Relaxed structures from a DFT study of these cases:
- the reaction Ge(hfac)2* + Hhfac(g) → Ge(hfac)3* + H* (on O) at a top Ge atom (originally bonded to 5 O) on bare rutile GeO2(110)
- a top Ge atom (originally bonded to 5 O) carrying 2 hfac (the surface has 2 H on its O atoms) on bare rutile GeO2(110)
- a top Ge atom (originally bonded to 5 O) carrying 3 hfac (the surface has 3 H on its O atoms) on bare rutile GeO2(110)

They can include metastable forms and reference structures, such as a clean host or a free molecule. Learned potentials proposed many of the starting structures, and made any amorphous part.

A slab (C15F18Ge64H6O134), relaxed in r2SCAN+rVV10 with the first 96 atoms held:
237
Lattice="13.0533 0 0 -5.9274 10.9367 0 0 0 32.5" pbc="T T F"
O 6.525 0 6
O 9.047 1.367 6
O 11.57 2.734 6
O 1.039 4.101 6
O 3.561 5.469 6
O 6.084 6.836 6
O 8.606 8.203 6
O -1.925 9.57 6
Ge 7.786 0.684 7.067
Ge 10.309 2.051 7.067
Ge -0.222 3.418 7.067
Ge 2.3 4.785 7.067
Ge 4.822 6.152 7.067
Ge 7.345 7.519 7.067
Ge -3.186 8.886 7.067
Ge -0.664 10.253 7.067
O 11.24 0.332 7.162
O 4.332 1.034 7.163
O 0.709 1.699 7.162
O 6.855 2.402 7.163
O 3.231 3.066 7.162
O 9.377 3.769 7.163
O 5.753 4.434 7.162
O -1.154 5.136 7.163
O 8.276 5.801 7.162
O 1.369 6.503 7.163
O -2.255 7.168 7.162
O 3.891 7.87 7.163
O 0.267 8.535 7.162
O 6.414 9.237 7.163
O 2.79 9.902 7.162
O -4.117 10.604 7.163
Ge 13.052 0 7.459
Ge 2.521 1.367 7.459
Ge 5.043 2.734 7.459
Ge 7.566 4.101 7.459
Ge 10.088 5.468 7.459
Ge -0.443 6.835 7.459
Ge 2.079 8.203 7.459
Ge 4.602 9.57 7.459
O 6.525 0 8.44
O 9.047 1.367 8.44
O 11.569 2.734 8.44
O 1.038 4.101 8.44
O 3.561 5.468 8.44
O 6.083 6.835 8.44
O 8.606 8.202 8.44
O -1.925 9.569 8.44
O 13.051 0 9.256
O 2.52 1.367 9.256
O 5.043 2.734 9.256
O 7.565 4.101 9.256
O 10.087 5.468 9.256
O -0.444 6.836 9.256
O 2.079 8.203 9.256
O 4.601 9.57 9.256
Ge 6.524 0 10.282
Ge 9.046 1.367 10.282
Ge 11.569 2.734 10.282
Ge 1.038 4.101 10.282
Ge 3.56 5.468 10.282
Ge 6.083 6.835 10.282
Ge 8.605 8.202 10.282
Ge -1.926 9.569 10.282
O 4.682 0.388 10.39
O 10.889 0.978 10.391
O 7.204 1.756 10.39
O 0.358 2.345 10.391
O 9.727 3.123 10.39
O 2.88 3.713 10.391
O -0.804 4.49 10.39
O 5.403 5.08 10.391
O 1.718 5.857 10.39
O 7.925 6.447 10.391
O 4.241 7.224 10.39
O -2.606 7.814 10.391
O 6.763 8.591 10.39
O -0.083 9.181 10.391
O -3.768 9.958 10.39
O 2.439 10.548 10.391
Ge 1.259 0.683 10.512
Ge 3.781 2.051 10.512
Ge 6.304 3.418 10.512
Ge 8.826 4.785 10.512
Ge -1.705 6.152 10.512
Ge 0.818 7.519 10.512
Ge 3.34 8.886 10.512
Ge 5.862 10.253 10.512
O 13.051 0 11.677
O 2.52 1.367 11.677
O 5.043 2.734 11.677
O 7.565 4.101 11.677
O 10.087 5.468 11.677
O -0.444 6.835 11.677
O 2.079 8.202 11.677
O 4.601 9.569 11.677
O 6.081 6.829 12.202
O -1.938 9.569 12.242
O 6.518 0.007 12.254
O 9.041 1.376 12.254
O -1.484 2.742 12.256
O 1.058 4.107 12.255
O 3.594 5.48 12.279
O 8.577 8.184 12.26
Ge 7.783 0.683 13.417
Ge 10.309 2.056 13.417
Ge -0.206 3.426 13.418
Ge 2.333 4.803 13.43
Ge -3.214 8.867 13.403
Ge -0.675 10.244 13.41
O 11.193 0.397 13.547
O 4.363 0.978 13.541
O 0.677 1.758 13.518
O -1.115 5.078 13.532
Ge 4.874 6.191 13.493
O 1.401 6.456 13.539
O -2.277 7.214 13.535
Ge 7.289 7.488 13.468
O 0.231 8.591 13.526
O 2.756 9.972 13.544
O -4.098 10.551 13.523
Ge 13.046 0.005 13.606
Ge 2.514 1.361 13.612
O 6.89 2.348 13.584
Ge 5.042 2.729 13.623
O 3.212 3.111 13.552
O 9.4 3.703 13.566
O 5.739 4.454 13.582
Ge -2.958 5.466 13.623
O 8.265 5.826 13.556
Ge -0.438 6.832 13.643
O 3.899 7.849 13.558
Ge 2.072 8.208 13.619
O 6.424 9.216 13.551
Ge 4.597 9.57 13.636
Ge 7.563 4.114 13.65
O 6.09 6.85 14.647
O -1.941 9.564 14.646
O 9.04 1.371 14.677
O 11.569 2.734 14.679
O 1.059 4.098 14.67
O 3.582 5.464 14.697
O 8.61 8.196 14.664
O 0.597 10.935 14.674
O -0.013 0.047 15.457
O 2.486 1.334 15.458
O 5.02 2.687 15.518
O -2.91 5.452 15.471
O -0.42 6.824 15.495
O 2.024 8.231 15.469
O 4.561 9.609 15.537
O 7.575 4.118 15.587
H 6.264 7.835 16.396
Ge -1.942 9.545 16.438
Ge 9.018 1.395 16.459
Ge -1.48 2.747 16.475
Ge 1.084 4.094 16.473
Ge 3.677 5.553 16.506
Ge 8.602 8.11 16.461
Ge 0.583 10.933 16.467
O 4.675 0.327 16.696
Ge 6.215 3.505 16.743
O -0.737 4.431 16.742
O -2.581 7.854 16.745
O 6.796 8.608 16.709
O -0.132 9.238 16.749
Ge 5.892 10.286 16.719
O 10.838 1.029 16.78
O 7.194 1.747 16.783
Ge 3.684 2 16.752
O 0.328 2.38 16.754
O 9.741 3.079 16.797
O 2.85 3.716 16.792
Ge 8.87 4.947 16.785
O 1.782 5.787 16.772
O 4.197 7.206 16.848
Ge 3.295 8.754 16.765
O -3.762 9.854 16.751
O 2.403 10.633 16.804
Ge 1.234 0.646 16.86
Ge -1.65 6.149 16.857
O 8.021 6.524 16.877
Ge 0.819 7.494 16.867
O 5.264 4.978 17
O 2.51 1.309 17.918
O 5.061 2.519 17.942
O -2.87 5.396 17.937
O 2.019 8.28 17.943
O 7.074 10.915 17.912
O 7.573 4.087 18.026
O -0.414 6.82 17.959
O 4.575 9.614 17.969
H 4.988 8.93 18.515
H 4.746 2.864 18.813
F -1.215 2.732 19.094
F 0.049 10.791 19.127
F 0.874 4.365 19.253
F 6.077 7.502 19.263
F -4.211 8.449 19.347
Ge 7.515 4.231 19.813
O 8.219 5.986 19.81
H 9.358 0.27 19.881
C 8.902 1.248 19.898
O 5.746 4.686 19.926
C 7.528 1.375 20.042
C 9.697 2.382 19.983
O 9.329 3.592 19.996
C 4.855 5.614 20.043
F -2.257 7.729 19.962
O 6.854 2.445 20.082
O 3.683 2.977 20.1
C 3.031 4.008 20.141
C 3.517 5.357 20.052
H 2.818 6.179 20.113
C 11.207 2.235 20.174
C 6.676 0.112 20.252
C 1.51 3.875 20.347
C 5.34 7.036 20.283
C -3.523 7.879 20.337
F 11.581 0.978 20.35
F 1.153 2.615 20.52
F 4.336 7.897 20.474
F 1.499 9.989 20.528
C 8.921 6.519 20.717
F 5.807 0.3 21.238
F -1.475 2.956 21.236
F 1.083 4.594 21.399
F 6.119 7.065 21.387
F -3.555 8.704 21.394
O 7.583 4.239 21.758
C 9.134 6.025 21.999
C 8.407 4.934 22.436
H -3.278 6.558 22.681
F 8.974 3.197 23.9
C 8.52 4.457 23.886
F 7.325 4.48 24.478
F 9.36 5.213 24.598

A slab (C15F18Ge64H6O134), relaxed in r2SCAN+rVV10 with the first 96 atoms held:
237
Lattice="13.0533 0 0 -5.9274 10.9367 0 0 0 32.5" pbc="T T F"
O 6.525 0 6
O 9.047 1.367 6
O 11.57 2.734 6
O 1.039 4.101 6
O 3.561 5.469 6
O 6.084 6.836 6
O 8.606 8.203 6
O -1.925 9.57 6
Ge 7.786 0.684 7.067
Ge 10.309 2.051 7.067
Ge -0.222 3.418 7.067
Ge 2.3 4.785 7.067
Ge 4.822 6.152 7.067
Ge 7.345 7.519 7.067
Ge -3.186 8.886 7.067
Ge -0.664 10.253 7.067
O 11.24 0.332 7.162
O 4.332 1.034 7.163
O 0.709 1.699 7.162
O 6.855 2.402 7.163
O 3.231 3.066 7.162
O 9.377 3.769 7.163
O 5.753 4.434 7.162
O -1.154 5.136 7.163
O 8.276 5.801 7.162
O 1.369 6.503 7.163
O -2.255 7.168 7.162
O 3.891 7.87 7.163
O 0.267 8.535 7.162
O 6.414 9.237 7.163
O 2.79 9.902 7.162
O -4.117 10.604 7.163
Ge 13.052 0 7.459
Ge 2.521 1.367 7.459
Ge 5.043 2.734 7.459
Ge 7.566 4.101 7.459
Ge 10.088 5.468 7.459
Ge -0.443 6.835 7.459
Ge 2.079 8.203 7.459
Ge 4.602 9.57 7.459
O 6.525 0 8.44
O 9.047 1.367 8.44
O 11.569 2.734 8.44
O 1.038 4.101 8.44
O 3.561 5.468 8.44
O 6.083 6.835 8.44
O 8.606 8.202 8.44
O -1.925 9.569 8.44
O 13.051 0 9.256
O 2.52 1.367 9.256
O 5.043 2.734 9.256
O 7.565 4.101 9.256
O 10.087 5.468 9.256
O -0.444 6.836 9.256
O 2.079 8.203 9.256
O 4.601 9.57 9.256
Ge 6.524 0 10.282
Ge 9.046 1.367 10.282
Ge 11.569 2.734 10.282
Ge 1.038 4.101 10.282
Ge 3.56 5.468 10.282
Ge 6.083 6.835 10.282
Ge 8.605 8.202 10.282
Ge -1.926 9.569 10.282
O 4.682 0.388 10.39
O 10.889 0.978 10.391
O 7.204 1.756 10.39
O 0.358 2.345 10.391
O 9.727 3.123 10.39
O 2.88 3.713 10.391
O -0.804 4.49 10.39
O 5.403 5.08 10.391
O 1.718 5.857 10.39
O 7.925 6.447 10.391
O 4.241 7.224 10.39
O -2.606 7.814 10.391
O 6.763 8.591 10.39
O -0.083 9.181 10.391
O -3.768 9.958 10.39
O 2.439 10.548 10.391
Ge 1.259 0.683 10.512
Ge 3.781 2.051 10.512
Ge 6.304 3.418 10.512
Ge 8.826 4.785 10.512
Ge -1.705 6.152 10.512
Ge 0.818 7.519 10.512
Ge 3.34 8.886 10.512
Ge 5.862 10.253 10.512
O 13.051 0 11.677
O 2.52 1.367 11.677
O 5.043 2.734 11.677
O 7.565 4.101 11.677
O 10.087 5.468 11.677
O -0.444 6.835 11.677
O 2.079 8.202 11.677
O 4.601 9.569 11.677
O 6.522 0.014 12.249
O 1.046 4.1 12.249
O 3.567 5.463 12.246
O -1.931 9.574 12.24
O 9.041 1.38 12.254
O 11.563 2.745 12.252
O 6.087 6.825 12.255
O 8.595 8.193 12.252
Ge 7.788 0.684 13.419
Ge 10.309 2.057 13.419
Ge -0.217 3.423 13.418
Ge 2.307 4.788 13.425
Ge 4.814 6.153 13.425
Ge 7.329 7.527 13.446
Ge -3.195 8.881 13.407
Ge -0.664 10.249 13.408
O 11.207 0.396 13.531
O 4.364 0.978 13.533
O 0.672 1.755 13.525
O 3.207 3.11 13.534
O -1.118 5.083 13.525
O 1.405 6.454 13.533
O -2.279 7.223 13.527
O 3.914 7.826 13.548
O 0.236 8.593 13.522
O 6.434 9.187 13.547
O 2.757 9.966 13.526
O -4.097 10.548 13.523
Ge 13.047 0.003 13.644
Ge 2.513 1.36 13.61
O 6.886 2.358 13.578
Ge 5.038 2.727 13.623
O 9.392 3.722 13.559
O 5.73 4.471 13.561
Ge -2.959 5.476 13.626
O 8.238 5.854 13.561
Ge -0.436 6.835 13.641
Ge 2.077 8.208 13.647
Ge 4.593 9.581 13.648
Ge 7.561 4.116 13.654
O -1.927 9.568 14.647
O 6.53 0.008 14.667
O 9.044 1.377 14.674
O 11.562 2.744 14.673
O 1.051 4.098 14.663
O 3.577 5.437 14.662
O 6.068 6.788 14.674
O -4.444 8.205 14.667
O 2.492 1.336 15.447
O 13.038 0.009 15.491
O 5.017 2.696 15.503
O -2.909 5.472 15.462
O -0.408 6.834 15.482
H 5.651 7.195 15.474
O 2.051 8.252 15.483
O 4.594 9.609 15.489
O 7.57 4.144 15.568
Ge -1.918 9.558 16.442
Ge 6.526 0.012 16.466
Ge 9.022 1.41 16.467
Ge -1.48 2.764 16.474
Ge 1.085 4.095 16.469
Ge 3.669 5.52 16.484
Ge 8.64 8.119 16.474
O 4.692 0.339 16.685
Ge 3.69 1.998 16.742
O 0.334 2.396 16.727
Ge 6.231 3.499 16.738
O -0.731 4.446 16.729
O 1.803 5.787 16.746
O 4.272 7.182 16.665
O -2.556 7.863 16.741
O -3.732 9.866 16.747
O 10.838 1.076 16.78
O 7.191 1.787 16.76
O 9.733 3.115 16.775
O 2.857 3.717 16.769
Ge 8.891 4.949 16.787
Ge 0.871 7.521 16.847
O 6.869 8.634 16.764
Ge 3.411 8.771 16.848
O -0.108 9.252 16.753
O 2.388 10.672 16.813
Ge 1.225 0.648 16.859
Ge -1.618 6.167 16.855
O 8.033 6.53 16.864
Ge 5.844 10.288 16.851
O 5.276 4.977 16.96
H 6.419 7.905 17.226
O 13.009 0.051 17.949
O 2.513 1.32 17.903
O 5.06 2.532 17.931
O -2.846 5.42 17.928
O -0.368 6.839 17.937
O 2.092 8.233 17.943
O 4.596 9.593 17.93
O 7.587 4.108 18.017
H 4.737 2.882 18.801
F -1.214 2.772 19.065
F 0.068 10.816 19.089
F 0.885 4.378 19.181
F 6.144 7.527 19.249
F -4.167 8.473 19.338
H 9.374 0.301 19.782
C 8.914 1.279 19.838
Ge 7.518 4.264 19.809
O 8.248 6.006 19.798
O 5.752 4.731 19.88
F -2.23 7.706 19.949
C 7.541 1.405 20.006
C 9.703 2.414 19.96
O 9.327 3.622 20.011
C 3.526 5.412 19.983
C 4.867 5.668 19.987
H 2.831 6.239 20.036
O 6.865 2.474 20.075
O 3.688 3.031 20.059
C 3.041 4.067 20.09
C 6.696 0.137 20.217
C 11.214 2.269 20.151
C 5.354 7.092 20.232
F 11.591 1.017 20.323
C 1.519 3.932 20.3
C -3.49 7.893 20.333
F 4.361 7.95 20.4
F 1.169 2.677 20.513
F 1.522 10.018 20.488
C 8.92 6.551 20.722
F 5.825 0.319 21.201
F -1.466 2.993 21.208
F 1.079 4.685 21.319
F 6.103 7.097 21.369
F -3.494 8.727 21.38
O 7.549 4.283 21.751
C 9.083 6.08 22.019
C 8.343 4.994 22.446
H -3.356 6.626 22.716
C 8.404 4.542 23.909
F 8.876 3.289 23.962
F 7.186 4.556 24.451
F 9.204 5.322 24.64

A slab (C15F18Ge64H6O134), relaxed in r2SCAN+rVV10 with the first 96 atoms held:
237
Lattice="13.0533 0 0 -5.9274 10.9367 0 0 0 32.5" pbc="T T F"
O 6.525 0 6
O 9.047 1.367 6
O 11.57 2.734 6
O 1.039 4.101 6
O 3.561 5.469 6
O 6.084 6.836 6
O 8.606 8.203 6
O -1.925 9.57 6
Ge 7.786 0.684 7.067
Ge 10.309 2.051 7.067
Ge -0.222 3.418 7.067
Ge 2.3 4.785 7.067
Ge 4.822 6.152 7.067
Ge 7.345 7.519 7.067
Ge -3.186 8.886 7.067
Ge -0.664 10.253 7.067
O 11.24 0.332 7.162
O 4.332 1.034 7.163
O 0.709 1.699 7.162
O 6.855 2.402 7.163
O 3.231 3.066 7.162
O 9.377 3.769 7.163
O 5.753 4.434 7.162
O -1.154 5.136 7.163
O 8.276 5.801 7.162
O 1.369 6.503 7.163
O -2.255 7.168 7.162
O 3.891 7.87 7.163
O 0.267 8.535 7.162
O 6.414 9.237 7.163
O 2.79 9.902 7.162
O -4.117 10.604 7.163
Ge 13.052 0 7.459
Ge 2.521 1.367 7.459
Ge 5.043 2.734 7.459
Ge 7.566 4.101 7.459
Ge 10.088 5.468 7.459
Ge -0.443 6.835 7.459
Ge 2.079 8.203 7.459
Ge 4.602 9.57 7.459
O 6.525 0 8.44
O 9.047 1.367 8.44
O 11.569 2.734 8.44
O 1.038 4.101 8.44
O 3.561 5.468 8.44
O 6.083 6.835 8.44
O 8.606 8.202 8.44
O -1.925 9.569 8.44
O 13.051 0 9.256
O 2.52 1.367 9.256
O 5.043 2.734 9.256
O 7.565 4.101 9.256
O 10.087 5.468 9.256
O -0.444 6.836 9.256
O 2.079 8.203 9.256
O 4.601 9.57 9.256
Ge 6.524 0 10.282
Ge 9.046 1.367 10.282
Ge 11.569 2.734 10.282
Ge 1.038 4.101 10.282
Ge 3.56 5.468 10.282
Ge 6.083 6.835 10.282
Ge 8.605 8.202 10.282
Ge -1.926 9.569 10.282
O 4.682 0.388 10.39
O 10.889 0.978 10.391
O 7.204 1.756 10.39
O 0.358 2.345 10.391
O 9.727 3.123 10.39
O 2.88 3.713 10.391
O -0.804 4.49 10.39
O 5.403 5.08 10.391
O 1.718 5.857 10.39
O 7.925 6.447 10.391
O 4.241 7.224 10.39
O -2.606 7.814 10.391
O 6.763 8.591 10.39
O -0.083 9.181 10.391
O -3.768 9.958 10.39
O 2.439 10.548 10.391
Ge 1.259 0.683 10.512
Ge 3.781 2.051 10.512
Ge 6.304 3.418 10.512
Ge 8.826 4.785 10.512
Ge -1.705 6.152 10.512
Ge 0.818 7.519 10.512
Ge 3.34 8.886 10.512
Ge 5.862 10.253 10.512
O 13.051 0 11.677
O 2.52 1.367 11.677
O 5.043 2.734 11.677
O 7.565 4.101 11.677
O 10.087 5.468 11.677
O -0.444 6.835 11.677
O 2.079 8.202 11.677
O 4.601 9.569 11.677
O 6.088 6.833 12.197
O 6.517 0.005 12.256
O 9.044 1.37 12.258
O -1.483 2.74 12.254
O 1.056 4.098 12.253
O 3.593 5.471 12.267
O 8.579 8.181 12.267
O -1.942 9.567 12.251
Ge 7.786 0.678 13.421
Ge 10.309 2.053 13.421
Ge -0.214 3.427 13.416
Ge 2.328 4.798 13.414
Ge -3.218 8.861 13.417
Ge -0.675 10.241 13.412
O 4.364 0.977 13.534
O 0.676 1.754 13.54
O 3.211 3.108 13.548
O -1.113 5.08 13.521
Ge 4.875 6.189 13.466
O 1.405 6.454 13.539
O -2.274 7.215 13.541
Ge 7.286 7.49 13.488
O 3.894 7.836 13.532
O 0.236 8.59 13.54
O 2.752 9.968 13.541
O -4.105 10.552 13.542
Ge 13.042 0.005 13.632
O 11.205 0.4 13.554
Ge 2.519 1.359 13.589
O 6.893 2.344 13.578
Ge 5.047 2.725 13.618
O 9.401 3.703 13.563
Ge 7.564 4.112 13.649
O 5.736 4.449 13.575
Ge -2.958 5.466 13.617
O 8.265 5.826 13.561
Ge -0.435 6.832 13.633
Ge 2.079 8.207 13.643
O 6.433 9.22 13.555
Ge 4.599 9.562 13.631
O 6.068 6.836 14.641
O 6.517 0.003 14.677
O 9.044 1.369 14.686
O -1.481 2.743 14.675
O 1.051 4.104 14.668
O 3.571 5.453 14.675
O 8.599 8.197 14.675
O -1.939 9.572 14.66
O 2.518 1.332 15.438
O -0.017 0.046 15.532
O 5.033 2.68 15.517
O -2.891 5.446 15.463
O -0.4 6.817 15.486
O 2.061 8.227 15.505
O 4.566 9.581 15.481
O 7.578 4.115 15.573
Ge 6.508 0.015 16.469
Ge 9.047 1.393 16.476
Ge 11.571 2.731 16.469
Ge 1.064 4.08 16.467
Ge 3.642 5.417 16.463
Ge 8.488 8.126 16.482
Ge -1.948 9.532 16.454
H 5.165 7.197 16.607
O 4.691 0.333 16.736
O 0.338 2.361 16.748
Ge 6.245 3.493 16.746
O 2.845 3.683 16.724
O -2.61 7.859 16.735
Ge 1.294 0.666 16.756
O 10.87 1.031 16.778
O 7.2 1.76 16.789
Ge 3.721 1.986 16.759
O 9.745 3.088 16.782
O -0.73 4.416 16.763
Ge 8.882 4.945 16.77
O 1.814 5.762 16.811
Ge -1.649 6.183 16.824
O 4.195 7.157 16.767
O -0.12 9.248 16.769
O -3.743 9.892 16.782
Ge 5.852 10.132 16.768
O 2.385 10.647 16.795
O 8.029 6.495 16.892
Ge 0.85 7.517 16.857
O 6.865 8.666 16.879
Ge 3.329 8.878 16.864
O 5.259 4.974 16.975
O 2.507 1.324 17.897
O -2.835 5.389 17.918
O -0.405 6.833 17.933
O 4.585 9.593 17.926
O -0.03 0.099 18.006
O 5.033 2.584 17.969
O 7.592 4.114 18.011
O 2.069 8.229 17.959
H -5.624 10.377 18.63
H 4.622 3.145 18.678
F -1.057 2.385 19.327
F 0.18 10.931 19.312
F 0.838 4.394 19.407
F 6.799 7.783 19.548
F -3.337 8.181 19.56
O 3.451 3.759 19.698
Ge 7.622 4.205 19.802
O 6.891 2.43 19.873
O 9.272 3.221 19.895
C 3.103 4.914 19.922
O 5.939 4.937 19.946
F 2.26 10.701 19.889
O 8.546 5.822 20.01
C 3.905 6.088 20.01
C 5.268 6.037 20.093
H 3.413 7.04 20.128
C 6.977 0.123 20.321
C 1.606 5.09 20.27
F 1.189 6.351 20.279
C 10.358 3.654 20.405
C 9.749 5.96 20.393
C 11.41 2.553 20.526
C 5.998 7.322 20.507
C -2.905 7.432 20.575
C -2.402 4.959 20.735
F -1.59 7.58 20.693
C 7.068 1.582 20.795
F 5.144 8.296 20.826
F 10.846 1.396 20.876
H -1.422 5.22 21.103
F 0.68 10.24 21.305
F -0.704 2.854 21.418
F 1.387 4.58 21.499
F 6.743 7.069 21.603
F -3.483 7.887 21.701
O 7.65 4.186 21.773
C 7.406 1.847 22.115
C 7.643 3.155 22.509
H 7.481 1.041 22.827
C 7.983 3.471 23.97
F 9.253 3.894 24.043
F 7.19 4.437 24.433
F 7.853 2.4 24.758

A slab (C15F18Ge64H6O134), relaxed in r2SCAN+rVV10 with the first 96 atoms held:
237
Lattice="13.0533 0 0 -5.9274 10.9367 0 0 0 32.5" pbc="T T F"
O 6.525 0 6
O 9.047 1.367 6
O 11.57 2.734 6
O 1.039 4.101 6
O 3.561 5.469 6
O 6.084 6.836 6
O 8.606 8.203 6
O -1.925 9.57 6
Ge 7.786 0.684 7.067
Ge 10.309 2.051 7.067
Ge -0.222 3.418 7.067
Ge 2.3 4.785 7.067
Ge 4.822 6.152 7.067
Ge 7.345 7.519 7.067
Ge -3.186 8.886 7.067
Ge -0.664 10.253 7.067
O 11.24 0.332 7.162
O 4.332 1.034 7.163
O 0.709 1.699 7.162
O 6.855 2.402 7.163
O 3.231 3.066 7.162
O 9.377 3.769 7.163
O 5.753 4.434 7.162
O -1.154 5.136 7.163
O 8.276 5.801 7.162
O 1.369 6.503 7.163
O -2.255 7.168 7.162
O 3.891 7.87 7.163
O 0.267 8.535 7.162
O 6.414 9.237 7.163
O 2.79 9.902 7.162
O -4.117 10.604 7.163
Ge 13.052 0 7.459
Ge 2.521 1.367 7.459
Ge 5.043 2.734 7.459
Ge 7.566 4.101 7.459
Ge 10.088 5.468 7.459
Ge -0.443 6.835 7.459
Ge 2.079 8.203 7.459
Ge 4.602 9.57 7.459
O 6.525 0 8.44
O 9.047 1.367 8.44
O 11.569 2.734 8.44
O 1.038 4.101 8.44
O 3.561 5.468 8.44
O 6.083 6.835 8.44
O 8.606 8.202 8.44
O -1.925 9.569 8.44
O 13.051 0 9.256
O 2.52 1.367 9.256
O 5.043 2.734 9.256
O 7.565 4.101 9.256
O 10.087 5.468 9.256
O -0.444 6.836 9.256
O 2.079 8.203 9.256
O 4.601 9.57 9.256
Ge 6.524 0 10.282
Ge 9.046 1.367 10.282
Ge 11.569 2.734 10.282
Ge 1.038 4.101 10.282
Ge 3.56 5.468 10.282
Ge 6.083 6.835 10.282
Ge 8.605 8.202 10.282
Ge -1.926 9.569 10.282
O 4.682 0.388 10.39
O 10.889 0.978 10.391
O 7.204 1.756 10.39
O 0.358 2.345 10.391
O 9.727 3.123 10.39
O 2.88 3.713 10.391
O -0.804 4.49 10.39
O 5.403 5.08 10.391
O 1.718 5.857 10.39
O 7.925 6.447 10.391
O 4.241 7.224 10.39
O -2.606 7.814 10.391
O 6.763 8.591 10.39
O -0.083 9.181 10.391
O -3.768 9.958 10.39
O 2.439 10.548 10.391
Ge 1.259 0.683 10.512
Ge 3.781 2.051 10.512
Ge 6.304 3.418 10.512
Ge 8.826 4.785 10.512
Ge -1.705 6.152 10.512
Ge 0.818 7.519 10.512
Ge 3.34 8.886 10.512
Ge 5.862 10.253 10.512
O 13.051 0 11.677
O 2.52 1.367 11.677
O 5.043 2.734 11.677
O 7.565 4.101 11.677
O 10.087 5.468 11.677
O -0.444 6.835 11.677
O 2.079 8.202 11.677
O 4.601 9.569 11.677
O 1.055 4.097 12.245
O 8.598 8.185 12.249
O -1.929 9.565 12.243
O 6.528 0.002 12.252
O 9.056 1.36 12.255
O 11.572 2.728 12.251
O 3.574 5.46 12.251
O 6.073 6.831 12.265
Ge 7.791 0.676 13.422
Ge 10.314 2.048 13.42
Ge -0.213 3.423 13.403
Ge 2.32 4.794 13.443
Ge 7.336 7.496 13.437
Ge -3.191 8.876 13.404
Ge -0.664 10.252 13.414
O 4.362 0.968 13.497
O 0.673 1.74 13.549
O 6.902 2.345 13.544
O 3.204 3.107 13.534
O 9.406 3.708 13.536
O -1.118 5.08 13.507
Ge 4.804 6.147 13.467
O 1.396 6.457 13.528
O -2.282 7.221 13.531
O 3.913 7.826 13.538
O 0.235 8.595 13.539
O 2.76 9.959 13.541
O -4.101 10.544 13.53
O 11.22 0.383 13.555
Ge 2.525 1.361 13.607
Ge 5.042 2.722 13.624
Ge 7.574 4.089 13.649
O 5.744 4.47 13.573
Ge -2.951 5.463 13.616
O 8.252 5.838 13.569
Ge -0.437 6.834 13.633
O 6.443 9.181 13.554
Ge 4.598 9.558 13.635
Ge 7.124 10.928 13.626
Ge 2.078 8.2 13.663
O 1.025 4.094 14.645
O 6.527 0.012 14.679
O 9.056 1.368 14.678
O 11.564 2.741 14.672
O 3.547 5.48 14.684
O 6.062 6.848 14.69
O -4.452 8.22 14.656
O -1.937 9.586 14.656
O 2.541 1.313 15.449
O 5.057 2.624 15.448
O 13.048 0.003 15.536
O -2.897 5.438 15.451
H 6.204 6.257 15.48
O -0.426 6.82 15.474
O 2.057 8.229 15.508
O 4.59 9.575 15.478
O 7.623 4.085 15.559
Ge 1.089 4.098 16.441
Ge 8.642 8.124 16.449
Ge 6.534 0.013 16.483
Ge 9.027 1.385 16.472
Ge -1.482 2.757 16.47
Ge -1.907 9.567 16.452
O 2.862 3.709 16.613
O 5.402 5.054 16.578
Ge 3.679 5.497 16.594
Ge 1.319 0.702 16.742
O 0.339 2.37 16.729
Ge 6.2 3.48 16.734
O 1.749 5.78 16.714
O -2.572 7.869 16.693
O -0.105 9.24 16.746
Ge 5.781 10.248 16.746
O 4.706 0.332 16.765
O 10.872 1.04 16.765
O 7.226 1.768 16.781
Ge 3.777 2.061 16.84
O 9.749 3.073 16.811
O -0.728 4.418 16.761
Ge 8.872 4.935 16.767
Ge -1.634 6.153 16.828
O 8.01 6.532 16.771
O 4.222 7.159 16.84
Ge 0.847 7.497 16.848
O -3.746 9.878 16.79
O 2.404 10.638 16.813
Ge 3.377 8.728 16.906
O 6.897 8.681 16.871
H 6.341 7.891 17.03
O 2.511 1.346 17.906
O 5.064 2.708 17.908
O -2.867 5.425 17.898
O -0.418 6.843 17.93
O 4.615 9.583 17.93
O -0.04 0.108 17.968
O 7.589 4.235 18.023
O 2.029 8.226 17.987
O 3.328 5.099 18.707
H 7.378 10.443 18.664
F 11.528 2.761 19.222
F -3.084 8.453 19.35
F 0.172 10.851 19.271
O 5.97 5.799 19.502
C 3.106 5.853 19.649
F 0.95 4.842 19.743
F 6.968 8.478 19.7
H 8.539 0.577 19.756
C 8.284 1.625 19.845
Ge 7.463 4.751 19.752
O 8.568 6.324 19.797
F 10.904 0.824 19.984
C 6.945 1.992 20.027
C 9.286 2.569 19.986
C 10.751 2.135 20.13
O 9.14 3.823 20.109
C 5.325 6.791 20.055
C 5.946 0.841 20.245
O 6.471 3.153 20.163
C 3.972 6.865 20.154
F 4.694 1.231 20.284
C 1.785 5.623 20.422
C -2.827 7.868 20.52
F -1.548 7.518 20.571
C 6.105 7.988 20.614
F 1.175 6.774 20.708
H 3.526 7.699 20.673
C 9.324 6.646 20.757
F 5.311 8.988 20.985
F 11.194 2.489 21.341
F 6.245 0.233 21.408
F -3.054 8.777 21.487
F 2.07 5.008 21.59
O 7.339 4.877 21.693
F 6.837 7.647 21.695
C 9.35 6.086 22.032
C 8.298 5.287 22.425
H -2.974 6.422 22.751
F 8.262 3.504 23.942
C 8.16 4.84 23.882
F 6.969 5.192 24.368
F 9.109 5.367 24.66
